InGaSb2 (space group P3m1), at 1 GPa / PET-OMat-S (machine-learned potential) / lowest optical-branch frequency at the BZ center (negative for an imaginary mode) 29.69 cm⁻¹
CsBiO3 (space group Pm-3m, cubic) / LDA / bulk modulus B 93 GPa
Sc2InGaO6 (space group R3) / AM05 / theoretical band gap E_g 3.34 eV
α-Sr2CrO4 (space group I4/mmm) / revPBE / DOS within ~0.2 eV of E_F 0.396 states/eV per atom / spin polarisation near the Fermi level 99.54 % / maximum local spin moment 1.817 μ_B